Calculated properties

B3 AlP / SevenNet-0 (machine-learned potential) / Voigt–Reuss–Hill shear modulus 30.67 GPa / aggregate Young's modulus Y (VRH) 82.25 GPa / elastic stiffness constant C11 114.3 GPa / elastic stiffness constant C12 71.95 GPa / elastic stiffness constant C44 39.35 GPa / Poisson's ratio (Voigt–Reuss–Hill average) 0.341
Fe3CoPdNi in Amm2, #38 / EAM (force field) / Voigt–Reuss–Hill shear modulus 44.89 GPa / aggregate Young's modulus Y (VRH) 122.1 GPa / Poisson's ratio (Voigt–Reuss–Hill average) 0.360 / polycrystalline longitudinal elastic wave velocity vl 4.795 km/s / transverse acoustic velocity vT in polycrystalline form 2.241 km/s / Debye temperature from elastic constants 327.0 K
Sb4Se3Te3 in C2/m, #12 / SevenNet-l3i5+D3(BJ) (machine-learned potential) / Voigt–Reuss–Hill shear modulus 16.29 GPa / aggregate Young's modulus Y (VRH) 42.18 GPa / Poisson's ratio (Voigt–Reuss–Hill average) 0.294 / polycrystalline longitudinal elastic wave velocity vl 2.957 km/s / transverse acoustic velocity vT in polycrystalline form 1.597 km/s / Debye temperature from elastic constants 173.2 K
CdZn5Se6 in P3m1, #156 / DFT-LDA / Voigt–Reuss–Hill shear modulus 26.85 GPa / aggregate Young's modulus Y (VRH) 71.18 GPa / elastic stiffness constant C11 104.2 GPa / elastic stiffness constant C12 52.04 GPa / elastic stiffness constant C13 42.31 GPa / elastic stiffness constant C33 131.1 GPa
Li2GeSeS2 in Cc, #9 / PET-MAD-S 1.6 (machine-learned potential) / Voigt–Reuss–Hill shear modulus 15.49 GPa / aggregate Young's modulus Y (VRH) 40.26 GPa / highest Gamma-point phonon wavenumber of the calculated cell 412.8 cm-1 / ΔE_mix vs. Cc Li2GeS3 and Cc Li2GeSe3 10.15 meV atom⁻¹
Sb4SSe2Te3 in Cm, #8 / PET-OMat-S+D3(BJ) (machine-learned potential) / Voigt–Reuss–Hill shear modulus 18.51 GPa / aggregate Young's modulus Y (VRH) 47.06 GPa / Poisson's ratio (Voigt–Reuss–Hill average) 0.271
In2Ga3AlSb6 in Pm, #6 / SevenNet-0 (machine-learned potential) / Voigt–Reuss–Hill shear modulus 13.89 GPa / aggregate Young's modulus Y (VRH) 37.28 GPa / highest Gamma-point phonon wavenumber of the calculated cell 282.4 cm-1 / ΔE_mix vs. Pm In5AlSb6 and Pm Ga5AlSb6 3.612 meV atom⁻¹